Computed values

FrK2NbO4 [I-42m, no. 121], shear strain of +4.5% between the [110] and [001] directions
functional: r²SCAN
harmonic mean of the directional hole effective masses: 2.946 mₑ
energy difference ΔE with respect to the unstrained lattice: 1.500 meV atom⁻¹
shear stress: 0.525 GPa

ordered Mg0.4Hg0.4Zn0.2Se [I-4m2, no. 119]
functional: r²SCAN
harmonic mean of the directional hole effective masses: 0.312 mₑ

C13H10N4O5 [C2, no. 5], 2 GPa
functional: r2SCAN+D3(BJ)
remark: doubtful
harmonic mean of the directional hole effective masses: 2.600 mₑ

Ag2ZnSiSe2Te2 [C2], +2% uniaxial strain along [100], other dimensions held
functional: r²SCAN
remark: doubtful
harmonic mean of the directional hole effective masses: 0.263 mₑ

BeCd3S4 [I-42m]
functional: AM05
harmonic mean of the directional hole effective masses: 0.385 mₑ

Li2CdGeSe2Te2 [Fmm2]
functional: LDA
remark: doubtful
harmonic mean of the directional hole effective masses: 0.710 mₑ

ZnAl2S2TeSe [P1, no. 1]
functional: GGA-PBEsol
harmonic mean of the directional hole effective masses: 0.902 mₑ
median ħω of optical transitions: 5.360 eV

Sr2UPbO6 [Fm-3m, no. 225]
functional: GGA-PBEsol
harmonic mean of the directional hole effective masses: 2.313 mₑ

C9H3BCl4F2N2 [P-1, no. 2], 1.5 GPa
functional: r2SCAN+D4
remark: doubtful
harmonic mean of the directional hole effective masses: 2.270 mₑ

AgZnGaS3 [Cm, no. 8], (001) biaxial strain, ε = -2%
functional: mBJ
harmonic mean of the directional hole effective masses: 1.339 mₑ

InSH [Pm, no. 6], uniaxially strained by +1% along [001]
functional: r2SCAN+D4
harmonic mean of the directional hole effective masses: 2.570 mₑ

C4H20Cl6Ir2O6 [P-1, no. 2]
functional: rVV10
remark: doubtful
harmonic mean of the directional hole effective masses: 8.399 mₑ

Ba5Bi2OSe [P4/mmm, no. 123]
functional: TASK
harmonic mean of the directional hole effective masses: 0.327 mₑ

CaIn2PbCl6 [R3]
functional: AM05
harmonic mean of the directional hole effective masses: 2.992 mₑ

Ca3N2 [P63/mmc, no. 194]
functional: GLLB-SC
harmonic mean of the directional hole effective masses: 2.232 mₑ

Sr2UP2O10 [C2/m, no. 12]
functional: HLE16
remark: doubtful
harmonic mean of the directional hole effective masses: 4.620 mₑ

MgC2 [P42/mnm], +1.5% biaxial strain in the (110) plane, other dimensions held
functional: r²SCAN
harmonic mean of the directional hole effective masses: 1.493 mₑ
energy difference ΔE with respect to the unstrained lattice: 3.476 meV atom⁻¹
mean in-plane stress σ∥ (positive = tensile): 2.911 GPa

ordered Ca3As1.5P0.5 [Cm, no. 8]
functional: mTASK
harmonic mean of the directional hole effective masses: 0.602 mₑ

epsilon-TeI4
functional: r2SCAN+D3(BJ)
harmonic mean of the directional hole effective masses: 1.484 mₑ

Ba2HfSe4 [P21/m, no. 11], shear strain of +2.25% between the [100] and [010] directions
functional: r²SCAN
remark: doubtful
harmonic mean of the directional hole effective masses: 1.399 mₑ

Sr4PBiO [I4mm]
functional: GGA-PBEsol
remark: doubtful
harmonic mean of the directional hole effective masses: 0.276 mₑ

C2As2F12N2Te4 [P21/c, no. 14], 3 GPa
functional: HISS
remark: doubtful
harmonic mean of the directional hole effective masses: 2.450 mₑ

C4H5N3O5 [P-1, no. 2], 2 GPa
functional: r2SCAN+D3(BJ)
remark: doubtful
harmonic mean of the directional hole effective masses: 2.950 mₑ

BiSb3P4Te4 [P1]
functional: vdW-DF2
remark: doubtful: it relaxed to a cell whose proportions differ from the given one's by over 8%
harmonic mean of the directional hole effective masses: 0.668 mₑ
modulus of rigidity (Hill average): 5.76 GPa
E_Hill: 15.24 GPa
Hill-averaged Poisson ratio: 0.322

SrNiSO6 [P312, no. 149], (0001) biaxial strain, ε = -0.5%
functional: GGA-PBEsol
harmonic mean of the directional hole effective masses: 2.480 mₑ
energy difference ΔE with respect to the unstrained lattice: 0.684 meV atom⁻¹
mean in-plane stress σ∥ (positive = tensile): -1.617 GPa

C20H19NO4 [P-1]
functional: HSE06+D3(BJ)
remark: doubtful
harmonic mean of the directional hole effective masses: 4.344 mₑ

Cs2PbZn2S4 [C2/m, no. 12], (001) biaxial strain, ε = +1.6%
functional: LDA
harmonic mean of the directional hole effective masses: 1.199 mₑ

AgAlO2 [P63/mmc]
functional: WC
remark: doubtful
harmonic mean of the directional hole effective masses: 3.313 mₑ

NaAlSiSe4 [I-4, no. 82]
functional: r²SCAN
remark: doubtful
harmonic mean of the directional hole effective masses: 1.448 mₑ

ordered Ba0.5Ca0.5Sc2O4 [F-43m, no. 216]
functional: OFR2
harmonic mean of the directional hole effective masses: 1.871 mₑ

MoSeTe [Cm, no. 8]
functional: r2SCAN+rVV10
harmonic mean of the directional hole effective masses: 1.180 mₑ

Li2CuPS4 [Pc, no. 7], in the unit cell of Li2CuSbS4
functional: GGA-PBEsol
harmonic mean of the directional hole effective masses: 1.798 mₑ